Compound	Space group	System	Method	Remark	Result	experiment
monoclinic Si2GeO6	C2, #5	-	MACE-MPA-0+D3(BJ) (machine-learned potential)	-	energy relative to the composition-weighted average of SiO2 and GeO2 in their P3221 forms 7.183 meV atom⁻¹	-
tetragonal LaMgSi (110) surface	I41md, #109	slab thickness = 6.1 Å	DFT (LDA)	-	average nearest-neighbor distance 2.736 Å; height difference between the highest and lowest nuclei in the film 4.639 Å; separation of the closest pair of atoms 2.583 Å	-
tetragonal Mn2FeNi (110) surface	P4/mmm, #123	slab thickness = 4.0 Å	DFT-PBEsol	-	average nearest-neighbor distance 2.435 Å; height difference between the highest and lowest nuclei in the film 2.622 Å; separation of the closest pair of atoms 2.382 Å	-
4H-zinc sulfide (10-10) surface	P63mc, #186	slab thickness = 10.0 Å	DFT-PBE	-	specific surface energy 0.51 J m⁻²	-
CaAlSi	-	(11-20) slab, roughly 10 angstroms thick, using the ordered phase's crystallographic axes, outermost calcium atoms replaced by cadmium	PBE+D4	-	work function φ 4.75 eV	-
monoclinic ordered Sn0.25Ge0.5Si0.25O2	C2/m, #12	neutral O(i) center, supercell of 36 atoms	DFT-PBEsol	-	largest displacement of a host atom 0.954 Å	-
CuNiSeS	P3m1	-	DFT-PBEsol	-	density of states N(E) averaged over approximately EF ± 0.4 eV 0.534 states/eV per atom; energy relative to the composition-weighted average of CuNiS2 and CuNiSe2 in their P3m1 forms 7.998 meV atom⁻¹	-
monoclinic ordered SnSi1.5Ge0.5C2	Cm, #8	neutral Ge(Si) center (next to 2 C), supercell of 30 atoms	DFT-PBE	-	density of states N(E) averaged over approximately EF ± 0.4 eV 0.096 states/eV per atom	-
ilmenite cadmium metastannate (0001) surface	-	slab thickness = 10.0 Å	DFT-PBE	doubtful: it includes the strain energy of another functional's geometry	specific surface energy 0.63 J m⁻²	-
monoclinic Ni3Sn4 (001) surface	C2/m, #12	slab thickness = 10.0 Å	DFT-PBEsol	-	average nearest-neighbor distance 2.536 Å; height difference between the highest and lowest nuclei in the film 8.117 Å; separation of the closest pair of atoms 2.462 Å	-
stishovite (SiO2)	P42/mnm	(100) surface, 8.5 Å film	SevenNet-l3i5 (machine-learned potential)	-	specific surface energy 1.03 J m⁻²	SiO2 (amorphous): mean surface energy = 0.27 J/m² (surface enthalpy)
wurtzite MgO	P63mc	(11-20) surface, 8.3 Å film	HSE06+D3(BJ)	-	ionization energy 6.73 eV	MgO (Fm-3m): ionisation energy = 6.7 eV (MIES)
rhombohedral ZrTaC2 (11-20) surface	R-3m, #166	slab thickness = 9.6 Å	DFT-PBEsol	-	specific surface energy 3.62 J m⁻²	-
hexagonal MoRu (11-20) surface	P-6m2, #187	slab thickness = 5.5 Å	DFT-PBEsol	-	average nearest-neighbor distance 2.567 Å; height difference between the highest and lowest nuclei in the film 3.771 Å; separation of the closest pair of atoms 2.558 Å	-
B2 FeCo	Pm-3m, #221	-	DFT-PBE	-	largest atomic spin magnetic moment 2.774 μB; ΔE_mix vs. Im-3m Fe and Im-3m Co -106.5 meV atom⁻¹	ordered moment = 3 μB (B2, for Fe, ordered alloy, approximate value, polarised neutron diffraction)
pyrite-type platinum diphosphide (001) surface	-	slab thickness = 5.7 Å	DFT-PBEsol	-	average nearest-neighbor distance 2.207 Å; height difference between the highest and lowest nuclei in the film 3.918 Å; separation of the closest pair of atoms 2.150 Å	-